We ran GGA-PBEsol on Pd4ZnO8 (R-3m) and found that its electronic density of states near the Fermi level (within about 0.4 eV) is 0.559 states/eV per atom.

We ran r2SCAN-L on Nb2Mn3Au (P63/mmc) and found that its electronic density of states near the Fermi level (within about 0.4 eV) is 0.992 states/eV per atom.

When TiMnFe2Ir2Al2 (P-4m2) (P-4m2 configuration, 100% heteroatomic pairs) is calculated with r²SCAN (remark: doubtful: the cells may be in different spin or electronic states, so their differences needn't come from the stated change), the electronic density of states near the Fermi level (within about 0.4 eV) is 0.902 states/eV per atom and the spin polarization near the Fermi level is -20.84 %.

When Ta2IrAl3 (P63/mmc) is calculated with AM05, the electronic density of states near the Fermi level (within about 0.4 eV) is 0.524 states/eV per atom.